Calculated properties

Calculations on the 13 O atoms (those within 4 Å of the defect) at an O vacancy holding one H (charge +1; as H on metal; the missing O was bonded to 2 In and 2 Zn; nearest metals Zn at 1.9 Å, In at 2.2 Å, In at 2.3 Å, Zn at 2.7 Å and In at 3.8 Å) in a-InZnO (In:Zn = 5:1) with r²SCAN (remark: not checked against measurements; a learned potential made the glass; without the cell's charged background, about 0.2 eV higher per unit of positive charge) yield an average initial-state O 1s core-level binding energy shift relative to the same atoms in the defect-free structure of 0.13 eV.